We ran HSE06 hybrid DFT on the (010) surface of InGaS2 in P21/m (11.0 Å film) and found that its E_surf is 0.23 J/m^2.
When the (100) surface of LaAu3As2 in P-1 (8.4 Å film) is calculated with r2SCAN meta-GGA, the electronic density of states near the Fermi level (within about 0.2 eV) is 0.190 states/eV per atom.
We ran DFT (PBEsol) on tetragonal PdNiCu in I4mm and found that its electronic density of states near the Fermi level (within about 0.2 eV) is 1.357 states/eV per atom, its average Fermi velocity is 2.558 10⁵ m/s, its DOS spin polarization near EF is -63.38 %, its Hill-averaged shear modulus GH is 67.25 GPa, its Hill-averaged Young's modulus is 181.1 GPa and its single-crystal elastic constant C11 is 294.6 GPa.
When a (100)-oriented surface of tetragonal BaCuAs in I41md (11.0 Å film) is calculated with optPBE-vdW (remark: doubtful: it includes the strain energy of another functional's geometry), the E_surf is 0.93 J/m^2.
We ran HSE06 hybrid DFT on a (11-20)-oriented surface of trigonal BaSc2S3 in P-3m1 (5.7 Å film) and found that its electron work function is 2.18 eV.
We ran vdW-DF-cx on a Sb_{Mo} center (site 1 of 2) in trigonal Mo2VSnS8 in P3m1 (1 in 6) and found that its electronic density of states near the Fermi level (within about 0.4 eV) is 0.299 states/eV per atom, its DOS spin polarization near EF is -16.93 %, its net magnetic moment of the simulation cell (spin only) is 2.303 μ_B and its highest spin magnetic moment among all atomic sites is 0.846 μ_B.
When a neutral H interstitial in YAu8Al4 in C2/m (26-atom cell, from the pure elements) is calculated with DFT (PBEsol), the formation enthalpy is 0.67 eV.
We ran DFT-LDA on a (11-20)-oriented surface of rhombohedral ZnInAsSe in R3m (8.3 Å film) and found that its conduction band minimum below the vacuum level is 4.12 eV.
We ran PBEsol+DMFT on orthorhombic Pt13Ni3 in Amm2 and found that its largest paramagnetic-state d-shell local moment at long times is 0.444 μ_B and its instantaneous d-shell moment (maximum over sites) is 1.039 μ_B.
We ran r2SCAN meta-GGA on hexagonal Ca2HfIr3 in P63/mmc and found that its formation enthalpy is -0.67 eV per atom.
We ran SevenNet-l3i5+D3(BJ) (machine-learned potential) on N substituting for O in Lu2O3 in R-3c (1 in 18) and found that its substitution energy E_sub is 5.49 eV.
When a (100)-oriented surface of tetragonal FrK2NbO4 in I-42m (6.5 Å film) is calculated with HISS, the computed minimum direct band gap is 4.999 eV.
When a Mn_{Mg} center in cubic Mg4Rh7As6 in Im-3m (1 in 8) is calculated with MACE-MPA-0 (machine-learned potential), the substitution energy E_sub is 1.20 eV.
When tetragonal SrCoSi in P4/nmm is calculated with r2SCAN meta-GGA, the electronic density of states near the Fermi level (within about 0.4 eV) is 0.551 states/eV per atom.
We ran r2SCAN meta-GGA on a neutral V_{N} center in antiperovskite La3InN (40-atom cell, from the pure elements) (remark: doubtful) and found that its formation enthalpy is 4.24 eV.
We ran rev-vdW-DF2 on a (11-20)-oriented surface of trigonal PtCuAl in P-3m1 (4.2 Å film) (remark: doubtful) and found that its electronic density of states near the Fermi level (within about 0.2 eV) is 0.440 states/eV per atom.